DFT results

Within HSE06, tantalum replacing scandium (Ta<sub>Sc</sub>) (3-fold site) in Sc<sub>4</sub>P<sub>3</sub>Te (No. 194) (doped with 12.5% tantalum) is found to have a DOS near E<sub>F</sub> (about ±0.4 eV) of 0.257 states/eV per atom.
Within LDA+U, selenium replacing oxygen (Se<sub>O</sub>) in Ca<sub>4</sub>NiO<sub>6</sub> (No. 167) (site fraction 1/24) (remark: doubtful) is found to have a computed widest DOS gap near the Fermi level E<sub>F</sub> of 0.678 eV.